| Crystal | Space group | Functional | Remark | Result |
|---|---|---|---|---|
| MnCuLa2O5 | P-6m2, no. 187 | r2SCAN+U | the magnetic order is undecided | maximum atomic magnetic moment μ_max 3.31 μB; magnetisation μ0M 0.32 T; magnitude of the spin polarisation P at the Fermi energy 97 %; min(E_non-FM) − EFM 0.0 meV per magnetic atom |
| In2Ru | Fddd, no. 70 | a learned potential, on a structure that the potential relaxed and DFT didn't | - | mean atomic volume of the structure optimised with a machine-learned potential and not with DFT 17.93 Å³ per atom; formation energy from a machine-learning potential on its own relaxed structure without DFT relaxation -0.052 eV/atom; ΔE_MLIP vs. competing phases (MLIP-relaxed, not DFT-relaxed) 135 meV atom⁻¹ |
| Ge2O6Te | Cm, no. 8 | DFT-r2SCAN | - | computed Eg^dir 3.21 eV |
| PdCd | P4/mmm | r2SCAN+rVV10 | - | magnetic moment 0.00 μB/atom |